Calculated properties

Compound & Symmetry & Theory & Remark & Result \\
\hline
sodium lithium nickel germanide (NaLiNi$_2$Ge$_2$) & P4mm & phonons alone in PBEsol, at 300 K & - & electron mean free path at 300 K 3.9 nm \\
platinum indium gallium oxide (PtIn$_6$Ga$_2$O$_8$) & Fm$\bar{3}$m & r2SCAN+rVV10 & - & E$_{form}$ -1.71 eV per atom \\
K5Sn2Bi2H3 & P3m1 & rev-vdW-DF2 & - & density 3.79 g cm⁻³ \\
wurtzite aluminum nitride & - & r2SCAN+rVV10 & - & total magnetic moment per atom 0.00 μB/atom \\
lithium silver bromide (LiAgBr$_2$) & Pmc2$_1$ & r2SCAN+rVV10 & - & total magnetic moment per atom 0.00 μB/atom \\
Li$_2$In$_3$ intermetallic & I4/mmm & DFT-r2SCAN & - & atomic volume 21.0 Å³ per atom \\
lead mercury bromide (PbHgBr$_3$) & C2/m & DFT-HSE06 & - & calculated E$_g$ (direct) 2.61 eV \\
Sb$_2$SI & R$\bar{3}$m & r2SCAN with spin-orbit coupling & - & E$_{inv}$ (r2SCAN, negative for inverted bands) -0.31 eV \\
CuAu-type NaBi & - & r2SCAN+rVV10, for the best-conducting or the mean polarisation & - & lowest plasmon energy for the electric field along the most conductive direction or averaged over directions 3.65 eV \\
Ti4Mo2HgIn & Pmmm & DFT-r2SCAN & - & density 8.43 g cm⁻³; decomposition energy ΔE$_d$ (compound minus competing phases) 227 meV/atom; DOS at E$_F$ 1.08 per eV per atom \\
K$_3$NaB$_3$N$_3$ & P3 & DFT-r2SCAN & - & density 1.13 g cm⁻³; decomposition energy ΔE$_d$ (compound minus competing phases) 49 meV/atom; atomization energy per atom 4.44 eV per atom; DOS at E$_F$ 0.27 per eV per atom \\
EuTaN2 & R-3m & DFT-r2SCAN & the magnetic order is undecided & total magnetic moment per atom 0.00 μB/atom \\